Crystal  Space group  Case  Theory  Remark  Spin-up minus spin-down electron count in the atom's Voronoi cell [electrons]
diamond cubic Si  Fd-3m  Ge on Si's site next to a vacancy of Si, charge +1, spin 1/2, about Cs symmetry, nucleus: Si with 4 Si at 2.35 to 2.36 Å, 3.84 Å from the atom with the most spin  PBEsol on HSE06 geometries  sensitive to the k-mesh  0.035